DFT results

## Cu2TcO4Cl3 (P21, no. 4), element: Li
the filling of voids (a learned potential's choice of filling) results
lithium uptake in atoms per formula unit: 1

## SrGdBi (I4/mmm, no. 139)
r²SCAN+rVV10 results
bulk elastic modulus: 40 GPa

## TiVO4 (Cmmm, no. 65)
DFT (r2SCAN) results
formation energy: -2.94 eV/atom

## Ca2Ti2O5Cl2 (I4/mmm, no. 139)
optB86b-vdW results
mass per unit volume: 3.22 g cm⁻³
decomposition energy (negative if stable): 6 meV atom⁻¹